First-principles data

Task: estimate the r2SCAN+U+rVV10 result for Mn5O9F in P1.
Answer: in-plane hole effective mass 8.3 m_0, hole density-of-states effective mass 5.8 m_0, valence band effective density of states N_v at 300 K 3.5e+20 cm⁻³, energy separation to the next valence band of the same spin 0.84 eV and magnitude of the VBM offset between spin channels 1.20 eV

Task: estimate the r2SCAN+rVV10 result for LiCrP2Se6 in C2.
Answer: in-plane hole effective mass 1.2 m_0, hole density-of-states effective mass 1.4 m_0, valence band effective density of states N_v at 300 K 3.9e+19 cm⁻³, energy separation to the next valence band of the same spin 0.27 eV and magnitude of the VBM offset between spin channels 0.34 eV